Calculated properties

We ran DFT (PBEsol) on Ag9NiTa2 in P4/mmm and found that its net magnetic moment is 0.21 μB/atom. When Os2Pu in Fd-3m is calculated with optB88-vdW+SOC, the net magnetic moment is 1.26 μB/atom. When FeNiSe in P-3m1 is calculated with SOGGA, the net magnetic moment is 1.00 μB/atom. When HgMn3S4 in Pmm2 (lattice parameters set to Cd3HgS4 values) is calculated with HSE06 hybrid DFT, the net magnetic moment is 1.88 μB/atom. We ran r2SCAN meta-GGA on AlAuTi2 in I4/mmm (lattice parameters set to Hf2AuAl values) and found that its net magnetic moment is 0.48 μB/atom. We ran HSE06 hybrid DFT on CoCsCuS2 in I-4m2 and found that its net magnetic moment is 0.60 μB/atom. When Ag3Ni5 in Cmmm is calculated with r2SCAN meta-GGA, the net magnetic moment is 0.36 μB/atom. We ran PBEsol+SOC on DyGaH4F2 in I4/mmm and found that its net magnetic moment is 0.60 μB/atom.